At the r²SCAN level, W substituting for Mo in NiMoP2 in P63/mmc (1 in 8) shows a D(E) averaged from about 0.4 eV below to about 0.4 eV above EF of 0.298 states/eV per atom.
At the r2SCAN+D3(BJ) level, a neutral O interstitial in SnPtS2Se2 in P3m1 (24-atom cell, from the pure elements) shows an energy of formation of -0.82 eV.
Measurements on KTa0.5Nb0.5O3 (alloy) find a band gap of 3.6 eV. According to PBE0, K2NbO6Ta in P4/mmm, tetragonal has a calculated maximum gap around the Fermi energy of 3.811 eV and a calculated electronic gap between occupied and empty levels of 3.811 eV.
According to DFT-LDA, a neutral Ag vacancy (next to 10 Ag and 2 Li) in LiAg2 in P2/m (24-atom cell) has a D(E) averaged from about 0.4 eV below to about 0.4 eV above EF of 0.280 states/eV per atom.
At the GGA-PBE level, the (110) surface of cubic KBH4 in F-43m (7.1 Å film) shows a CBM depth below vacuum of 1.33 eV.
At the GGA-PBEsol level, the (100) surface of HfTa4C5 in C2/m (13.7 Å film) shows a calculated band gap of 0.00 eV.
At the GGA-PBEsol level, a B1 niobium monocarbide(001) slab (film thickness 6.7 Å) shows a D(E) averaged from about 0.2 eV below to about 0.2 eV above EF of 0.391 states/eV per atom.
According to GGA-PBE, NbSe8Ta in P422, tetragonal has a volume of 23.3 Å³ per atom.
According to GGA-PBE, a neutral N vacancy in ZrN in P63/mmc (36-atom cell) has an average outward breathing displacement of the defect's nearest neighbours of 0.043 Å and a largest atomic shift in the host crystal of 0.086 Å.
In the lab, bulk MgO (NaCl type, Fm-3m) shows a band gap of 8.0 eV. At the GGA-PBE level, a magnesia(110) slab (film thickness 19.3 Å) shows a calculated band gap of 2.14 eV.
According to GGA-PBE, hafnium-site tantalum in Al4C5Hf2 in C2/m, monoclinic (1-in-6 replacement) has a D(E) averaged from about 0.4 eV below to about 0.4 eV above EF of 0.144 states/eV per atom.
At the HSE06@PBE level, the (111) surface of Cs2TeI6 in Fm-3m (6.7 Å film) shows an ionization potential (IP) of 6.16 eV.